compound	space group	system	functional	result
GaKH	C2/m, #12	-	r2SCAN	unit-cell parameter a 8.093 Å; length of lattice vector b 4.696 Å; c lattice constant 7.333 Å
titanium disilicide	P3₂12, #153	Zn at the Si position, 1 in 18	r2SCAN	unit-cell parameter a 4.720 Å; c lattice constant 6.584 Å; ⟨dNN⟩ (dopant site, 10-fold coordination) 2.686 Å; relative change in volume per atom 0.982 %